crystal & symmetry & system & functional & volume per atom [Å^3/atom] \\
\hline
trigonal ordered Mg0.5Zn0.5O & P3m1 & +1.5% biaxial strain in the (0001) plane & optB88-vdW & 12 \\
ScInN2 & P4/mmm & -1% uniaxial strain along [001] & DFT-LDA & 12 \\